ωB97M-V/SMD//B3LYP-D4 with 12 explicit outer waters plus a DLPNO-CCSD(T) correction found without them gives the aqueous-phase reaction [Zr(OH)2(H2O)6]²⁺ + C2H6O2 → [Zr(C2H5O2)(OH)(H2O)5]²⁺ + 2 H2O (ligand, in any protonation state: ethylene glycol) (remark: not checked against measurements, and ωB97M-V/SMD's mean absolute error on binding constants is 2.5 log units) a logarithm of the equilibrium constant (log_10 K) at 25 °C of 1.7. ωB97M-V/SMD//B3LYP-D4 with no outer waters predicts that ligand exchange between [Sb(OH)6]⁻ and C2H4O2 yielding [Sb(C2H3O2)(OH)5]⁻ and H2O in aqueous solution (ligand, in any protonation state: acetate) (remark: not checked against measurements, and ωB97M-V/SMD's mean absolute error on binding constants is 9.3 log units) has a logarithm of the equilibrium constant (log_10 K) at 25 °C of 0.6 and a standard Gibbs free energy change for the reaction at 25 °C of -3.3 kJ mol⁻¹. PBE0-D3(BJ)/SMD//B3LYP-D4 with no outer waters gives the aqueous-phase reaction [Hf(OH)2(H2O)6]²⁺ + C10H16N2O8 → [Hf(C10H14N2O8)(H2O)2]²⁺ + 6 H2O (ligand, in any protonation state: ethylenediaminetetraacetate) (remark: not checked against measurements, and ωB97M-V/SMD's mean absolute error on binding constants is 9.3 log units) a logarithm of the equilibrium constant (log_10 K) at 25 °C of 22.9. DLPNO-CCSD(T)/CBS//B3LYP-D4 plus ωB97M-V/SMD solvation with no outer waters gives the complexation reaction [Ti(C2O4)(OH)2(H2O)2] + C2H2O4 ⇌ [Ti(C2O4)2(H2O)3] + H2O in aqueous medium (ligand, in any protonation state: oxalate) (remark: not checked against measurements, and ωB97M-V/SMD's mean absolute error on binding constants is 9.3 log units) a logarithm of the equilibrium constant (log_10 K) at 25 °C of 1.0. r2SCAN-D4/SMD//B3LYP-D4 with 12 explicit outer waters predicts that the aqueous equilibrium [TaO(OH)4(H2O)]⁻ + C6H6O3 ⇌ [TaO(C6H5O3)(OH)3]⁻ + 2 H2O (ligand, in any protonation state: maltolate) (remark: not checked against measurements, and ωB97M-V/SMD's mean absolute error on binding constants is 2.5 log units) has a logarithm of the equilibrium constant (log_10 K) at 25 °C of 9.2. ωB97M-V/SMD//B3LYP-D4 with no outer waters predicts that C9H7NO binding to [TiO(H2O)5]²⁺ in water (giving [TiO(C9H7NO)(H2O)4]²⁺ + H2O) (ligand, in any protonation state: 8-hydroxyquinolinate) (remark: not checked against measurements, and ωB97M-V/SMD's mean absolute error on binding constants is 9.3 log units) has a logarithm of the equilibrium constant (log_10 K) at 25 °C of 3.1 and a standard Gibbs free energy change for the reaction at 25 °C of -17.7 kJ mol⁻¹. ωB97M-V/SMD//B3LYP-D4 with no outer waters predicts that the reaction [Sb(OH)6]⁻(aq) + C3H4O4(aq) ⇌ [Sb(C3H2O4)(OH)4]⁻(aq) + 2 H2O (ligand, in any protonation state: malonate) (remark: not checked against measurements, and ωB97M-V/SMD's mean absolute error on binding constants is 9.3 log units) has a logarithm of the equilibrium constant (log_10 K) at 25 °C of 5.8 and a standard Gibbs free energy change for the reaction at 25 °C of -33.3 kJ mol⁻¹. ωB97M-V/SMD//B3LYP-D4 with 12 explicit outer waters gives the complexation reaction [Sb(H3SiO4)(OH)2] + H4SiO4 → [Sb(H3SiO4)2(OH)(H2O)] in water (ligand, in any protonation state: silicate) (remark: not checked against measurements, and ωB97M-V/SMD's mean absolute error on binding constants is 2.5 log units) a logarithm of the equilibrium constant (log_10 K) at 25 °C of 1.0 and a standard Gibbs free energy change for the reaction at 25 °C of -5.5 kJ mol⁻¹. ωB97M-V/SMD//B3LYP-D4 with 12 explicit outer waters gives [WO2(OH)2(H2O)2](aq) + C7H6O3 ⇌ [WO(C7H4O3)(OH)2(H2O)](aq) + 2 H2O (ligand, in any protonation state: salicylate) (remark: not checked against measurements, and ωB97M-V/SMD's mean absolute error on binding constants is 2.5 log units) a logarithm of the equilibrium constant (log_10 K) at 25 °C of 2.3 and a standard Gibbs free energy change for the reaction at 25 °C of -13.3 kJ mol⁻¹.